Task: estimate the r2SCAN+rVV10 with HSE06 band edges result for P21/c Ag2SiS3(10-1) on Fd-3m Si(111).
Answer: valence offset (film less substrate) -1.40 eV and conduction offset (film less substrate) -0.01 eV

Task: estimate the r2SCAN+rVV10 result for 1L-α-In2Se3 (tetrahedral In down) on a V (110) electrode (remark: the sheet didn't stay whole).
Answer: unrelaxed work of separation 5.595 J/m², spacing 1.874 Å, work function of the contact 4.948 eV and change of vacuum level on adding the sheet 0.532 eV

Q: What does DFT-HSE06 give for Zr impurity on the Ni site at the interface between NiSi0.5Ge0.5(010) and Si0.5Ge0.5(001) (1.62×10¹⁴ per cm²) (remark: another sort of site lies lower; a lone dopant may differ; an idealized interface; the same calculation in r2SCAN failed its lab check)?
A: The segregation energy (from the interior of NiSi0.5Ge0.5) is -1.41 eV and the shift of the electron barrier (doped less clean) is -0.19 eV.

Task: estimate the r2SCAN+rVV10 result for tetragonal MoSi2 (101) on a hexagonal Pd2Si (0001) substrate.
Answer: work of separation 3.05 J/m², shortest distance across 2.31 Å and contact potential 0.43 eV

Q: What does r2SCAN+rVV10 give for I-42d CuInTe2(001) on P-4m2 InGaSb2(001) [zincblende (100)], fit 3 (remark: not checked against measurements)?
A: The valence offset (film less substrate) is 0.12 eV and the conduction offset (film less substrate) is 0.55 eV.

Task: estimate the r2SCAN+rVV10 with HSE06 band edges result for a SiC (100) [F-43m]/cubic LaP (100) heterostructure.
Answer: valence offset (film less substrate) -1.37 eV and conduction offset (film less substrate) 0.78 eV

Q: What does DFT-r2SCAN give for the Ga2AsP (001)/Sc interface?
A: The interface energy is -2.26 J/m².

Q: What does DFT-r2SCAN give for Be on AlGaAs2(110)?
A: The interface energy is 1.73 J/m².

Task: estimate the r2SCAN+rVV10 with HSE06 band edges result for Pt(001) on Ta3N5(011) (pseudobrookite structure).
Answer: electron barrier 0.69 eV

Q: What does r2SCAN+rVV10 give for cubic MgS (100) on an orthorhombic Cs2Se3 (010) substrate?
A: The work of separation is 0.35 J/m², the shortest distance across is 2.85 Å and the interface dipole is 1.93 eV.

Task: estimate the r2SCAN with HSE06 band edges result for a crystalline Re3Al/a-ZrO2 gate stack, with 4.5 interfacial O atoms per nm² (remark: a learned potential made the glass; doubtful).
Answer: hole barrier 3.673 eV

Q: What does r2SCAN+rVV10 give for cubic MgCu2 (111) on a trigonal ZrSe2 (0001) substrate?
A: The shortest distance across is 2.46 Å and the interface dipole is -1.28 eV.

Q: What does r2SCAN+rVV10 with HSE06 band edges give for Fm-3m Cs2GeF6(111) on P63/mmc InSe(0001)?
A: The valence offset (film less substrate) is -4.06 eV and the conduction offset (film less substrate) is 3.62 eV.

Q: What does r2SCAN+rVV10 give for orthorhombic MoO3 (100) on a cubic CdS (100) substrate?
A: The work of separation is 0.29 J/m², the shortest distance across is 2.49 Å and the interface dipole is 1.36 eV.

Q: What does r2SCAN+rVV10 give for orthorhombic Zr3AlN (001) on a rhombohedral RbLuO2 (0001) substrate (remark: this method failed a lab check: work of separation)?
A: The work of separation is 0.36 J/m².

Q: What does r2SCAN+rVV10 give for a Pt (111) coating on wolframite-structured InTaO4 (−111) (remark: this method failed a lab check: a work of adhesion's change between two substrates)?
A: The work of separation is 1.32 J/m², the work of adhesion (at most twice the metal's surface energy) is 1.32 J/m² and the contact angle is 112 degrees.

Task: estimate the r2SCAN+rVV10 with HSE06 band edges result for an orthorhombic LaFeO3 (100)/cubic Cu3TaS4 (110) heterostructure.
Answer: valence offset (film less substrate) -1.43 eV and conduction offset (film less substrate) -0.61 eV

Task: estimate the r2SCAN+rVV10 result for tetragonal HfGeO4 (001) on a cubic SrS (100) substrate.
Answer: work of separation 0.48 J/m², shortest distance across 2.31 Å and interface dipole 0.74 eV

Q: What does r2SCAN+rVV10 with HSE06 band edges give for a tetragonal SnO (001)/orthorhombic Sr2Ge (001) heterostructure?
A: The valence offset (film less substrate) is -0.42 eV and the conduction offset (film less substrate) is -0.96 eV.

Q: What does r2SCAN+rVV10 with HSE06 band edges give for a tetragonal Sr2TiO4 (001)/hexagonal SrCuAs (10-10) heterostructure?
A: The valence offset (film less substrate) is -2.91 eV and the conduction offset (film less substrate) is 0.10 eV.

Q: What does r2SCAN+rVV10 with HSE06 band edges give for 1L-PdSe2 on a Bi (01-12) electrode (remark: this method failed a lab check: a barrier's change between two contacts, against spectra)?
A: The electron barrier is 0.662 eV and the hole barrier is 1.583 eV.

Q: What does DFT-r2SCAN give for NiSi0.5Ge0.5(010)/Si0.5Ge0.5(001) interface with In substituted for Ge or Si (1.62×10¹⁴ per cm²) (remark: an idealized interface; this method failed its lab check)?
A: The energy relative to the main interface site (in place of Ge, in the interior of Si0.5Ge0.5) is 1.05 eV, the energy relative to the main interface site (in place of Si, in the interior of Si0.5Ge0.5) is 0.98 eV, the energy relative to the main interface site (in place of Si, in the seventh atomic layer of Si0.5Ge0.5) is 0.98 eV, the energy relative to the main interface site (in place of Ge, in the third atomic layer of Si0.5Ge0.5) is 0.79 eV, the energy relative to the main interface site (in place of Si, in the first atomic layer of Si0.5Ge0.5) is 0.30 eV and the energy relative to the main interface site (in place of Ge, in the first atomic layer of Si0.5Ge0.5) is 0.09 eV.

Task: estimate the r2SCAN+rVV10 result for tetragonal ZrGeO4 (001) on a trigonal La2O2S (0001) substrate.
Answer: work of separation 0.88 J/m², shortest distance across 1.96 Å and interface dipole 1.10 eV

Q: What does r2SCAN+rVV10 give for cubic LaMg (100) on an orthorhombic MgSiN2 (100) substrate (remark: this method failed a lab check: work of separation)?
A: The work of separation is 2.03 J/m².